* rutile titanium dioxide (space group P4_2/mnm, No. 136), Co_Ti defect, charge +1, spin 1, about C1 symmetry, nucleus: Co with 6 O at 1.81 to 1.92 Å, part of the defect, 1.81 Å from the atom with the most spin: DD-PBE0 on HSE06 geometries (remark: not checked against measurements; this charge is never the stable one) ⁵⁹Co nuclear quadrupole coupling constant -74.2 MHz